4-atom titanium nucleus on the surface of monolayer WS₂, most stable structure located, not reacted with the substrate by r²SCAN+rVV10 (remark: this method missed its lab check; rests on an intact structure that is metastable against reacting with the surface) => energy to detach one atom as an isolated adatom 1.11 eV, energy to split into adsorbed clusters of 2 and 2 atoms 2.68 eV
a 6-atom Al cluster on graphene, lowest form found, unreacted with the surface by DFT-PBEsol (remark: the same calculation in r2SCAN+rVV10 missed its lab check; a larger cell may hold a lower, longer shape) => energy to detach one atom as an isolated adatom 1.82 eV
Au cluster of 6 atoms on the Si(111) surface, each top Si site bearing a single CH₃, most stable structure located, not reacted with the substrate by DFT-PBEsol (remark: the same calculation in r2SCAN+rVV10 missed its lab check; may include a change of the surface itself; a larger cell may hold a lower, longer shape) => energy to detach one atom as an isolated adatom 3.06 eV
a 3-atom Co cluster on θ-TaN(0001), with a full layer of NH in the places of the next N, lowest form found, unreacted with the surface by RPBE (remark: the same calculation in r2SCAN+rVV10 missed its lab check; rests on an intact structure that is metastable against reacting with the surface; an idealized termination) => energy to detach one atom as an isolated adatom 1.92 eV
Ti_5/α-cristobalite SiO₂(101), F coverage 4.9 per nm², most stable structure located, not reacted with the substrate by DFT-PBEsol (remark: the same calculation in r2SCAN+rVV10 missed its lab check; may include a change of the surface itself; rests on an intact structure that is metastable against reacting with the surface; a cluster changed between flat and heaped in this method; its magnetic state differs between methods; the flat form isn't level) => energy to detach one atom as an isolated adatom 3.84 eV
a 6-atom Ru cluster on Ti(0001), lowest form found, unreacted with the surface by r²SCAN+rVV10 (remark: this method missed its lab check; a larger cell may hold a lower, longer shape; the slab's magnetism may be an artefact) => energy to detach one atom as an isolated adatom 0.40 eV
Sn5/Ru(0001), most stable structure located, not reacted with the substrate by r²SCAN+rVV10 (remark: this method missed its lab check; the program warned about an electronic state) => energy to detach one atom as an isolated adatom 0.18 eV
3-atom cobalt nucleus on the surface of monolayer MoSe₂, most stable structure located, not reacted with the substrate by rev-vdW-DF2 (remark: the same calculation in r2SCAN+rVV10 missed its lab check; an atom lies within the surface; rests on an intact structure that is metastable against reacting with the surface) => energy to detach one atom as an isolated adatom 0.65 eV
a 3-atom Ag cluster on bare Ge(100), with buckled dimers (p(2×2)), lowest form found, unreacted with the surface by rev-vdW-DF2 (remark: the same calculation in r2SCAN+rVV10 missed its lab check; may include a change of the surface itself; an atom lies within the surface) => energy to detach one atom as an isolated adatom 0.55 eV
6-atom Sn nanocluster on the hydroxylated α-Al₂O₃(0001) surface carrying 15.3 bridging OH per nm², most stable structure located, not reacted with the substrate by r²SCAN+rVV10 (remark: this method missed its lab check; may include a change of the surface itself) => energy to detach one atom as an isolated adatom 2.24 eV
a 6-atom Ir cluster on bare TiC(100), lowest form found, unreacted with the surface by RPBE (remark: the same calculation in r2SCAN+rVV10 missed its lab check; a larger cell may hold a lower, longer shape; rests on an intact structure that is metastable against reacting with the surface) => energy to detach one atom as an isolated adatom 1.93 eV
cluster of 6 Al atoms on a 4H-SiC(0001) surface whose top-layer Si atoms are each terminated by a single H, most stable structure located, not reacted with the substrate by DFT-PBEsol (remark: the same calculation in r2SCAN+rVV10 missed its lab check; a larger cell may hold a lower, longer shape; rests on an intact structure that is metastable against reacting with the surface) => energy to detach one atom as an isolated adatom 2.98 eV